Computed values

crystal, space group, case, functional, result
tetragonal sodium disilicate, "I4cm, no. 108", -, r2SCAN meta-GGA, bulk modulus K 40 GPa
orthorhombic Mo2Ru5Zn3, "Cmcm, no. 63", -, r2SCAN meta-GGA, bulk modulus K 228 GPa
KAuIn2SeS3, P3m1, (01-11) surface, r2SCAN+rVV10, surface formation energy 0.44 J/m^2
rhombohedral GdTi14Ge16TaO48, "R3, no. 146", -, r2SCAN+U+rVV10, mass density 4.38 g/cm3; E_compound − E_competing phases 156 meV per atom